DFT results

Compound	Space group	Functional	Remark	Result
La8Sb4Te3	C2/m	r2SCAN+rVV10	-	free-carrier plasma frequency 2.45 eV; rms Fermi velocity ⟨v_F²⟩^(1/2) 3.76 ×10⁵ m/s; ρ·λ 35.1 ×10⁻¹⁶ Ω m²; minimum plasma energy ħω_p 2.32 eV; ħω_p (max) 2.57 eV; figure of merit ρλ along the optimal transport axis 32.9 ×10⁻¹⁶ Ω m²
rhombohedral Cs2CeNp3O12	R-3m	r2SCAN shifted to the HSE06 gap	-	refractive index at 589 nm (E ⊥ c) 2.07; refractive index n in the crystallographic c direction at λ = 589 nm 2.09
monoclinic ordered Ba0.5Sr1.5Cu	C2/m	r2SCAN+rVV10	metallic, and in good metals electrons carry most of the heat	B/G 1.55; longitudinal sound velocity v_L 2.76 km/s; v_t 1.63 km/s; Debye velocity 1.80 km/s; Debye temperature 158 K; amorphous limit of the lattice thermal conductivity 0.29 W m-1 K-1
orthorhombic PbTi2O5	Pmmn	r2SCAN meta-GGA	-	⟨V_Bader⟩(Pb) 20.2 Å3; ⟨V_Bader⟩(Ti) 7.8 Å3; ⟨V_Bader⟩(O) 14.9 Å3
monoclinic K2ThO3	C2/m	r2SCAN meta-GGA	-	mean atoms-in-molecules (AIM) charge on K 0.81 e; mean atoms-in-molecules (AIM) charge on Th 2.63 e; mean atoms-in-molecules (AIM) charge on O -1.42 e
monoclinic Ni2Zn2Ga	C2/m	r2SCAN meta-GGA	-	interband imaginary permittivity ε″ at 0.5 eV 21; interband imaginary permittivity ε″ at 0.75 eV 18; interband imaginary permittivity ε″ at 1 eV 23; interband imaginary permittivity ε″ at 1.25 eV 23; interband imaginary permittivity ε″ at 1.5 eV 18; interband imaginary permittivity ε″ at 2 eV 12
orthorhombic ScNb2B4	Immm	r2SCAN meta-GGA	-	mean atoms-in-molecules (AIM) charge on Sc 1.57 e; mean atoms-in-molecules (AIM) charge on Nb 1.10 e; mean atoms-in-molecules (AIM) charge on B -0.94 e
tetragonal TiCrSi	P4/nmm	r2SCAN meta-GGA	With all its spins parallel, the crystal lies 179 meV per spin above this order in r2SCAN, which is far less than in the model. So its spins don't follow the model, and none of these values can be relied on	Néel transition temperature 1730 K; mean-field ordering temperature 2760 K; Weiss temperature -2400 K; bandwidth of spin-wave excitations 631 meV; maximum magnon velocity v_max 160 km/s; magnon velocity (minimum) 120 km/s